Q: What does r2SCAN meta-GGA give for monoclinic BaIn2ZrF8 (P2/m, No. 10)?
A: The Ba 5p orbital occupancy per atom is 5.9, the normalized first moment of the occupied Ba 5p projected density of states about the VBM is -11.60 eV, the In 5s orbital occupancy per atom is 1.8, the normalized first moment of the occupied In 5s projected density of states about the VBM is -1.60 eV, the In 5p orbital occupancy per atom is 0.4 and the normalized first moment of the occupied In 5p projected density of states about the VBM is -4.20 eV.

Task: estimate the r2SCAN meta-GGA result for rhombohedral Sc2Co2Zn15 (R-3m, No. 166).
Answer: mean atomic volume 14.5 Å³/atom

Task: estimate the r2SCAN meta-GGA result for Zr2Fe2GeSiC (Cm).
Answer: Zr 4d orbital occupancy per atom 3.1, barycentre of the filled part of the Zr 4d band referenced to the Fermi energy -2.90 eV, Fe 3d orbital occupancy per atom 6.7, barycentre of the filled part of the Fe 3d band referenced to the Fermi energy -3.15 eV, Ge 4s orbital occupancy per atom 1.3 and barycentre of the filled part of the Ge 4s band referenced to the Fermi energy -9.91 eV

Task: estimate the r2SCAN meta-GGA result for hexagonal Pt2GaSi2 (P6_3/mmc, No. 194).
Answer: interband contribution to ε2 at 3 eV 11 and interband contribution to ε2 at 5 eV 7.3